According to r²SCAN, BeIrCoTi (#216) has a mass per unit volume of 10.70 g/cc, an E_compound − E_competing phases of 15 meV/atom, a cohesive energy of 5.70 eV atom⁻¹ and a density of states at the Fermi level of 0.06 per eV per atom. According to r²SCAN+rVV10, GaInRb3P3 (#174) has a mass per unit volume of 3.62 g/cc and a cohesive energy of 2.81 eV atom⁻¹. According to r²SCAN, NaYP2O7 (P21) has a mass per unit volume of 3.10 g/cc, an E_compound − E_competing phases of 21 meV/atom and a cohesive energy of 5.77 eV atom⁻¹. According to r²SCAN+rVV10, Bi2ThO3S2 (P4/nmm) has a mass per unit volume of 8.30 g/cc, an E_compound − E_competing phases of 16 meV/atom and a cohesive energy of 5.34 eV atom⁻¹. At the r²SCAN level, D03 triiron silicide shows a mass per unit volume of 7.31 g/cc, a cohesive energy of 4.87 eV atom⁻¹ and a density of states at the Fermi level of 0.69 per eV per atom. As measured, it has a density of 7.15 g/cm³ (gupeiite). At the r²SCAN level, KRh2P2 (I4/mmm) shows a mass per unit volume of 5.09 g/cc, an E_compound − E_competing phases of -98 meV/atom, a cohesive energy of 4.55 eV atom⁻¹ and a density of states at the Fermi level of 0.27 per eV per atom. At the GGA-PBE level, SnCuZrSb (#129) shows a mass per unit volume of 7.95 g/cc, an E_compound − E_competing phases of 28 meV/atom, a cohesive energy of 4.24 eV atom⁻¹ and a density of states at the Fermi level of 0.15 per eV per atom. At the r²SCAN+rVV10 level, RbB2F7 (#2) shows a mass per unit volume of 3.02 g/cc, an E_compound − E_competing phases of 2 meV/atom and a cohesive energy of 5.14 eV atom⁻¹.